DFT results

aluminum nitride (AlN), Be_Al-C_N associate, charge -1, spin 1/2, about C3v symmetry, nucleus: Al with 4 N at 1.89 to 1.93 Å, 2.94 Å from the atom with the most spin
functional: HSE
remark: the isotropic part lacks core polarization
a_iso(²⁷Al): -1.45 MHz
²⁷Al dipolar hyperfine coupling b (A∥ = a_iso + 2b): 0.46 MHz